Simulation summary

[scalar-relativistic r2SCAN] an isolated pair of neutral P and Ga atoms, lowest electronic state found, the interaction energy over the bare nuclei's repulsion (remark: not checked against measurements): Coulomb screening function at an internuclear distance of 0.5 Å = 0.0681, Coulomb screening function at an internuclear distance of 0.6 Å = 0.0463, Coulomb screening function at an internuclear distance of 0.7 Å = 0.0303, Coulomb screening function at an internuclear distance of 0.8 Å = 0.0202, Coulomb screening function at an internuclear distance of 0.9 Å = 0.0139, Coulomb screening function at an internuclear distance of 1 Å = 0.00982